[MACE-MPA-0 (machine-learned potential)] Pt8Mn (space group I4/mmm), substitutional nickel impurity at the platinum site (Ni_Pt) (next to 1 Mn and 11 Pt), 1/24 substitution: ΔE_sub = 0.03 eV
[DFT-HSE06] Ni2Si (10-10) (space group P-62m), 11.1 Å thick film (remark: doubtful: it includes the strain energy of another functional's geometry): surface energy per unit area = 2.30 J m-2
[r2SCAN+rVV10+SOC] TlNaO2 (space group P6_3/mmc), substitutional lead impurity at the sodium site (Pb_Na), 1/8 substitution (remark: doubtful): ΔE_sub = 2.08 eV
[N12] Sn3Ge4 (space group R-3m), As substituting for Ge (site 2 of 4), 1 in 24 (remark: doubtful: it includes the strain energy of another functional's geometry): ΔE_sub = 0.13 eV
[DFT-r2SCAN] Ca6Sr2SiGe3 (space group Pm): atomic volume = 29.2 Å³/atom
[DFT-r2SCAN] CoMgO3 (10-11) (space group R-3), 8.1 Å thick film: conduction band minimum below the vacuum level = 4.52 eV
[DFT (LDA)] Ba2SrS3 (space group P-3m1), (10-10) surface, 15.2 Å film: VBM depth below vacuum = 3.96 eV
[DFT (LDA)] PdZr2Si2 (space group Immm), neutral missing silicon atom (V_Si), supercell of 35 atoms: near-Fermi-level density of states (DOS, window half-width ≈ 0.4 eV) = 0.657 states/eV per atom
[r2SCAN+D3(BJ)-ATM] Ti9ZnIn2 (space group P4/mmm), neutral Zn-on-Ti antisite (site 2 of 4), 24-atom cell: near-Fermi-level density of states (DOS, window half-width ≈ 0.4 eV) = 1.158 states/eV per atom
[DFT-PBEsol] HfZr2Ru3 (space group P-3m1): atomic volume = 16.7 Å³/atom
[SevenNet-0 (machine-learned potential)] AlCuCoIr (space group F-43m): ΔEf = -0.29 eV atom⁻¹
[DFT-HSE06] FeNiAl2 (space group P4/mmm): near-Fermi-level density of states (DOS, window half-width ≈ 0.4 eV) = 0.253 states/eV per atom